Calculations on the initial uptake of tricarbonyl(trimethylenemethane)ruthenium after the inhibitor 1,2,4-triazole (100 Pa; a layer with a one-molecule gap in each cell wherever it stays) on bare TiN(100) versus amorphous SiO2 with 4.1 OH per nm² (gas-phase precursor at a pressure of 10 Pa) with transition-state theory on optB88-vdW//r2SCAN+rVV10 (no better than guessing on published processes) (remark: r2SCAN+rVV10 missed its lab check on sticking probabilities; first steps on ideal surfaces, not a film's selectivity; one patch of a glass that a learned potential made; the reference surface relaxed to a lower form; the slab has a lower form; this approach missed its lab check on selectivity; uptake on TiN(100) may be too low) yield a log10 of the uptake rate on TiN(100) over that on SiO2 at 150 °C of -8.1.